r²SCAN with HSE06 band edges predicts that Zn on S's site in ZnS (space group P3m1) (site 1b at 1/3 2/3 0.84) has an emission width at 300 K (hole capture at charge +1) of 0.42 eV.
HSE predicts that a (01-15)-oriented Ru3Zr2Sb2 surface (space group R3m) (outermost layer Ru, subsurface Zr and Ru, from the bulk band edges) has an ionization potential of 3.86 eV.
r²SCAN+rVV10 predicts that the (101) surface of In4Sb3Se (space group I-42m) (ending in half a plane of Se over In) has a surface energy of 0.39 J/m².
r²SCAN gives a (110)-oriented Au5Ca surface (space group F-43m) (outermost layer CaAu3, subsurface 2 Au) a work function of 3.64 eV.
r²SCAN with HSE06 band edges gives a lanthanum-for-zinc substitution in IGZO (ZnInGaO4) (space group R3m) (remark: further charges may be stable) a transition level below conduction band (+1/0) of 0.03 eV.
DD-RSH-CAM predicts that a bromine-for-sulfur substitution in Ta2Sb2S7 (space group Imm2) (Wyckoff 4d, x = 0, y = 0.39, z = 0.58) (remark: further charges may be stable) has a transition level above valence band (+1/0) of 0.65 eV and a transition level below conduction band (+1/0) of 0.01 eV.
r²SCAN with HSE06 band edges gives Al on Mg's site in calcium ferrite-type MgAl2O4 (space group Pnma) (in the growth that favours it most) a formation energy with Fermi level in mid gap of 0.88 eV.
r²SCAN with HSE06 band edges predicts that a missing zinc atom in α-zinc metaphosphate has a unpaired electrons (charge -1) of 1 and a unpaired electrons (charge -2) of 0.00.
r²SCAN predicts that a (110)-oriented Ni4HfP2 surface (space group P42/mnm) (outermost layer half a layer of Ni, subsurface Hf2P2) has a work function of 4.39 eV.
r²SCAN predicts that the (101) surface of iron trialuminide (FeAl3) (space group P42/mnm) (outermost layer Al, subsurface Al and Al, from the bulk band edges) has an ionization potential of 4.05 eV.
r²SCAN with HSE06 band edges predicts that interstitial Sr in Sr3B2S6 (space group C2/c) (in the growth that favours it most) (remark: further charges may be stable) has a formation energy with Fermi level in mid gap of 3.66 eV.
r²SCAN gives a random substitutional alloy of MgW0.35Mo0.65O4 (space group P2/c) a mixing energy of -0.2 meV/atom, an interaction parameter of -0.004 eV per shared site, a density of 5.46 g/cm³ and a volume above Vegard's law of 0.0 %.
r²SCAN+rVV10 with HSE06 band edges predicts that W on Nb's site in LiNbCl6 (space group R-3) (remark: The perfect crystal gains by a distortion that a defect or a carrier set off in another calculation, so it is probably unstable at 0 K, and these numbers are for the undistorted form) has a zero phonon line (hole capture at charge 0) of 2.08 eV, a relaxation energy (hole capture at charge 0) of 0.54 eV, a mean phonon energy (hole capture at charge 0) of 38 meV, a lower bound on the Huang Rhys factor (hole capture at charge 0) of 14.3, a classical barrier to nonradiative capture (hole capture at charge 0) of 1.10 eV and an emission peak if radiative (hole capture at charge 0) of 1.54 eV.
r²SCAN with HSE06 band edges predicts that interstitial nitrogen in c-boron nitride has an emission width at 300 K (electron capture at charge 0) of 0.74 eV.
r²SCAN+rVV10 with HSE06 band edges predicts that Sr on Ag's site in Ag2HgSnTe3S (space group Cm) (in the growth that favours it most) has a formation energy with Fermi level in mid gap of 1.65 eV.
r²SCAN+rVV10 with HSE06 band edges predicts that a nitrogen-for-selenium substitution in Ba2GeTe2Se2 (space group P21/m) (optimal growth conditions for forming the defect) (remark: further charges may be stable) has a formation energy with Fermi level at valence band top (charge 0) of 3.27 eV and a formation energy with Fermi level at valence band top (charge -1) of 3.69 eV.